First-principles data

[HSE06 hybrid DFT] (110) Hf₃In₄ surface [#127], 14.3-Å-thick slab: work function = 4.08 eV
[HISS] (001) MgScPt surface [#62], 4.1-Å-thick slab: work function = 2.84 eV
[DFT (PBEsol)] (110) TiPdSi surface [#62], 9.7-Å-thick slab: work function = 4.14 eV
[SOGGA] (100) InGeTe₃ surface [#11], 11.1-Å-thick slab: work function = 4.64 eV